Simulation summary

Calculations on GaPtZrSc (#38) with r2SCAN meta-GGA yield a spectral width of the indefinite-permittivity range of 0.00 eV and an average interband contribution to Im(ε) in the 800–2500 nm range of 37.

With r2SCAN meta-GGA, we obtain for Cu4Ba3Si4 (#12) a spectral width of the indefinite-permittivity range of 0.00 eV and an average interband contribution to Im(ε) in the 800–2500 nm range of 26.

Calculations on La4Br5Cl (C2/m) with r2SCAN+rVV10 yield a spectral width of the indefinite-permittivity range of 0.15 eV and an average interband contribution to Im(ε) in the 800–2500 nm range of 18.

With r2SCAN meta-GGA, we obtain for Ni3Cu2Ge (Cmmm) a spectral width of the indefinite-permittivity range of 0.00 eV and an average interband contribution to Im(ε) in the 800–2500 nm range of 37.

With r2SCAN meta-GGA, we obtain for Cu4ZrY (#47) a spectral width of the indefinite-permittivity range of 0.00 eV and an average interband contribution to Im(ε) in the 800–2500 nm range of 52.

With r2SCAN meta-GGA, we obtain for RuNi5Sc6 (#65) a spectral width of the indefinite-permittivity range of 0.00 eV and an average interband contribution to Im(ε) in the 800–2500 nm range of 24.

Calculations on SnCa2Ge2 (#127) with r2SCAN meta-GGA yield a spectral width of the indefinite-permittivity range of 0.00 eV and an average interband contribution to Im(ε) in the 800–2500 nm range of 27.

Calculations on RhSc3N (#63) with r2SCAN meta-GGA yield a spectral width of the indefinite-permittivity range of 0.00 eV and an average interband contribution to Im(ε) in the 800–2500 nm range of 34.

With r2SCAN meta-GGA, we obtain for MgInSn3 (Ama2) a spectral width of the indefinite-permittivity range of 0.00 eV and an average interband contribution to Im(ε) in the 800–2500 nm range of 42.

With r2SCAN meta-GGA, we obtain for AgMg5 (#123) a spectral width of the indefinite-permittivity range of 0.00 eV and an average interband contribution to Im(ε) in the 800–2500 nm range of 56.

With r2SCAN meta-GGA, we obtain for W2NbTa8 (#12) a spectral width of the indefinite-permittivity range of 0.00 eV and an average interband contribution to Im(ε) in the 800–2500 nm range of 35.

Calculations on Pt6CdSn (P4/mmm) with r2SCAN meta-GGA yield a spectral width of the indefinite-permittivity range of 0.00 eV and an average interband contribution to Im(ε) in the 800–2500 nm range of 34.

With r2SCAN meta-GGA, we obtain for CuTi4Zr (#123) a spectral width of the indefinite-permittivity range of 0.00 eV and an average interband contribution to Im(ε) in the 800–2500 nm range of 51.

Calculations on Sn4Zn3RhBa2 (#115) with r2SCAN meta-GGA yield a spectral width of the indefinite-permittivity range of 0.00 eV and an average interband contribution to Im(ε) in the 800–2500 nm range of 33.

With r2SCAN meta-GGA, we obtain for Pd5Mg4Y (#123) a spectral width of the indefinite-permittivity range of 0.00 eV and an average interband contribution to Im(ε) in the 800–2500 nm range of 29.

Calculations on Ni3Ca3Ge (#63) with r2SCAN meta-GGA yield a spectral width of the indefinite-permittivity range of 0.00 eV and an average interband contribution to Im(ε) in the 800–2500 nm range of 30.

With r2SCAN+rVV10, we obtain for Y5BTe4 (#79) a spectral width of the indefinite-permittivity range of 0.00 eV and an average interband contribution to Im(ε) in the 800–2500 nm range of 3.6.

With r2SCAN meta-GGA, we obtain for Pt3Mg2Sc (#123) a spectral width of the indefinite-permittivity range of 0.00 eV and an average interband contribution to Im(ε) in the 800–2500 nm range of 33.

Calculations on AuPd9Ti2 (#123) with r2SCAN meta-GGA yield a spectral width of the indefinite-permittivity range of 0.00 eV and an average interband contribution to Im(ε) in the 800–2500 nm range of 36.

Calculations on La2Rh3PtIn2 (P3m1) with r2SCAN meta-GGA yield a spectral width of the indefinite-permittivity range of 0.00 eV and an average interband contribution to Im(ε) in the 800–2500 nm range of 40.

With r2SCAN meta-GGA, we obtain for Au4InBiSb2 (I4/mmm) a spectral width of the indefinite-permittivity range of 0.00 eV and an average interband contribution to Im(ε) in the 800–2500 nm range of 51.

With r2SCAN meta-GGA, we obtain for ordered AgIn0.5Al0.5 (#12) a spectral width of the indefinite-permittivity range of 0.00 eV and an average interband contribution to Im(ε) in the 800–2500 nm range of 42.

Calculations on Al9Pt2La (#141) with r2SCAN meta-GGA yield a spectral width of the indefinite-permittivity range of 0.00 eV and an average interband contribution to Im(ε) in the 800–2500 nm range of 62.

Calculations on InAu2PtSr (#44) with r2SCAN meta-GGA yield a spectral width of the indefinite-permittivity range of 0.00 eV and an average interband contribution to Im(ε) in the 800–2500 nm range of 29.